Simulation summary

Within DFT-r2SCAN, the (010) BiInS$_{2}$ surface [C2/m] (film 7.4 angstroms in thickness) is found to have an ionization energy of 4.69 eV.

Within PBEsol+D3, the (100) InCuS$_{2}$ surface [Pnma] (film 6.4 angstroms in thickness) is found to have an ionization energy of 5.74 eV. Experiment gives InCuS2 (I-42d) an ionisation energy of 5.05 eV.

Within r2SCAN+D3(BJ)-ATM+SOC, the (11-20) surface of Ba2AuCuAs2 [P-6m2] (8.8 Å film) is found to have an ionization energy of 3.33 eV.

the (100) SnMg$_{2}$SiAs$_{4}$ surface [I$\bar{4}$] (film 6.0 angstroms in thickness) was studied in DFT (LDA), where its ionization energy equals 5.10 eV.

Within LAK, the (100) GaAgMg$_{2}$S$_{4}$ surface [I$\bar{4}$2m] (film 14.2 angstroms in thickness) is found to have an ionization energy of 6.60 eV.

the (11$\bar{2}$0) GaAgTe$_{2}$ surface [R3m] (film 4.4 angstroms in thickness) was studied in DFT-PBEsol, where its ionization energy equals 5.55 eV.

the (100) TlCs$_{2}$Cl$_{5}$ surface [I4mm] (film 7.7 angstroms in thickness) was studied in SOGGA, where its ionization energy equals 7.11 eV.

the (100) CdMgSSe surface [Pmn2$_{1}$] (film 10.4 angstroms in thickness) was studied in r2SCAN+D3(BJ), where its ionization energy equals 6.30 eV.